Computed values

| formula | space group | theory | result |
|---|---|---|---|
| C4H6AgN3O3S | P-1 | r2SCAN+rVV10 | second-order elastic constant C$_{24}$ -4.3 GPa; second-order elastic constant C$_{25}$ 2.1 GPa; second-order elastic constant C$_{26}$ -5.5 GPa; second-order elastic constant C$_{34}$ -10.9 GPa; second-order elastic constant C$_{35}$ -3.1 GPa; second-order elastic constant C$_{36}$ -2.0 GPa |
| Al$_5$Si | Cmmm | r²SCAN | second-order elastic constant C$_{44}$ 36.5 GPa; second-order elastic constant C$_{55}$ 30.3 GPa; second-order elastic constant C$_{66}$ 38.0 GPa |